SG4 gives MgPt6Pd [Fm-3m] an energy of formation of -0.31 eV/atom.

r2SCAN gives BeCdZnTe2Se [C2] an energy of formation of -0.58 eV/atom.

HSE06 gives Li2Tl2STe3 [C2] (+0.5% biaxial strain parallel to (001)) a lattice constant a of 13.92 Å, a lattice constant b of 6.421 Å, a lattice constant c of 6.202 Å, a density of 5.557 g/cm³, a mean distance to the nearest neighbour of 2.600 Å and a shortest distance from Tl to its first shell of neighbours of 2.595 Å.

HSE06+D3(BJ) gives Sn3SeS5 [R3] a theoretical band gap of 1.97 eV.

In experiments on Ge3N4 (amorphous), the static permittivity is 8 (film, vapor deposited, average over growth temperatures). r2SCAN+D3(BJ)-ATM gives gamma-Ge3N4 [Fd-3m] (+3% uniaxial strain along [111]) a static permittivity of 15.3.

r2SCAN predicts that Au5In [P-62m] has a density of 16.87 g/cm³, a mean distance to the nearest neighbour of 2.935 Å, a lattice constant a of 5.092 Å, a lattice constant c of 4.822 Å and a mean distance from the In site to its 12 nearest neighbours of 2.943 Å.

r2SCAN gives TiNb2Ru2N5 [P3m1] a density of 8.008 g/cm³, a mean distance to the nearest neighbour of 2.104 Å, a lattice constant a of 2.940 Å, a lattice constant c of 14.01 Å and a mean distance from the Ru site to its 6 nearest neighbours of 2.270 Å.

HSE06 gives Ruddlesden-Popper Ba2SnO4 [I4/mmm] a theoretical band gap of 4.45 eV.

r2SCAN+rVV10 predicts that CrAu5 [P4/mmm] (remark: not the ground state) has a density of states within about 0.2 eV of the Fermi level of 0.446 states/eV per atom, a spin polarisation near the Fermi level of 24.05 % and a largest spin moment on one atom of 3.779 μB.

RPA@PBEsol predicts that WNi2 [Immm] (remark: doubtful: it includes the strain energy of another functional's geometry) has an energy of formation of -0.03 eV/atom.

PBEsol gives ZrNbN2 [P4/mmm] (remark: doubtful: the cell and its end members may not have kept one structure) an energy of mixing from ZrN and NbN in the Fm-3m structure of 19.46 meV/atom.

MS-B86bl predicts that CsRbCaBrI3 [Imm2] (remark: doubtful) has a hole mass (harmonic mean over directions) of 2.377 m_e.